crystal, space group, case, theory, remark, result
Ba2Sr2AsSbI2, P2/m, on the lattice of Ba2Sr2AsSbBr2, GGA-PBEsol, without LO-TO splitting, highest Γ-point phonon frequency 153 1/cm
Sc2Si, Cmcm, -, r2SCAN+SOC, -, DOS near EF (about ±0.2 eV) 0.501 states/eV per atom
WNbSe2Te2, P3m1, -, optB86b-vdW, -, DOS near EF (about ±0.2 eV) 0.558 states/eV per atom
Sn2C, Fm-3m, -, r²SCAN, -, DOS near EF (about ±0.2 eV) 0.273 states/eV per atom; average Fermi velocity 7.891 10⁵ m/s